Simulation summary

We ran G0W0@ωB97X-D3(BJ)//ωB97X-D3(BJ) on gaseous [NbF5]2 (name: niobium pentafluoride dimer) (remark: not checked against measurements) and found that its ionisation energy of occupied level 1, counted from the highest, degenerate levels grouped is 15.4 eV, its ionisation energy of occupied level 2, counted from the highest, degenerate levels grouped is 15.7 eV, its ionisation energy of occupied level 3, counted from the highest, degenerate levels grouped is 16.0 eV, its ionisation energy of occupied level 4, counted from the highest, degenerate levels grouped is 16.5 eV, its ionisation energy of occupied level 5, counted from the highest, degenerate levels grouped is 16.8 eV and its ionisation energy of occupied level 6, counted from the highest, degenerate levels grouped is 17.4 eV.
We ran G0W0@ωB97X-D3(BJ)//ωB97X-D3(BJ) on gaseous c-C4H3F5 (name: 1,1,2,2,3-pentafluorocyclobutane) and found that its ionisation energy of occupied level 1, counted from the highest, degenerate levels grouped is 12.2 eV, its ionisation energy of occupied level 2, counted from the highest, degenerate levels grouped is 13.3 eV, its ionisation energy of occupied level 3, counted from the highest, degenerate levels grouped is 15.0 eV, its ionisation energy of occupied level 4, counted from the highest, degenerate levels grouped is 15.5 eV, its ionisation energy of occupied level 5, counted from the highest, degenerate levels grouped is 15.8 eV and its ionisation energy of occupied level 6, counted from the highest, degenerate levels grouped is 16.4 eV.
When gaseous As(NCO)3 (name: tris(isocyanato)arsine) is calculated with G0W0@ωB97X-D3(BJ)//ωB97X-D3(BJ), the ionisation energy of occupied level 1, counted from the highest, degenerate levels grouped is 10.8 eV, the ionisation energy of occupied level 2, counted from the highest, degenerate levels grouped is 11.3 eV, the ionisation energy of occupied level 3, counted from the highest, degenerate levels grouped is 11.7 eV, the ionisation energy of occupied level 4, counted from the highest, degenerate levels grouped is 12.1 eV, the ionisation energy of occupied level 5, counted from the highest, degenerate levels grouped is 12.4 eV and the ionisation energy of occupied level 6, counted from the highest, degenerate levels grouped is 12.7 eV.
We ran G0W0@ωB97X-D3(BJ)//ωB97X-D3(BJ) on gaseous thd (name: the neutral radical of the 2,2,6,6-tetramethyl-3,5-heptanedionato ligand) (remark: not checked against measurements) and found that its ionisation energy of occupied level 1, counted from the highest, degenerate levels grouped is 9.6 eV, its ionisation energy of occupied level 2, counted from the highest, degenerate levels grouped is 9.8 eV, its ionisation energy of occupied level 3, counted from the highest, degenerate levels grouped is 10.0 eV, its ionisation energy of occupied level 4, counted from the highest, degenerate levels grouped is 10.3 eV, its ionisation energy of occupied level 5, counted from the highest, degenerate levels grouped is 11.8 eV and its ionisation energy of occupied level 6, counted from the highest, degenerate levels grouped is 12.2 eV.